Within r²SCAN, ScCo3B2 [P6/mmm] ([11-20], [0001] shear strain component = +2.25%) is found to have a DOS near EF (about ±0.2 eV) of 0.505 states/eV per atom, a strain energy of 2.589 meV/atom and a τ of 3.663 GPa.

Within r2SCAN+SOC, Ir7RhNi2 [P3m1] (ε_[0001] = +3%, uniaxial) (remark: doubtful: the average over energy may be far from the value at the Fermi level itself, and can even change the other way) is found to have a DOS near EF (about ±0.2 eV) of 1.370 states/eV per atom.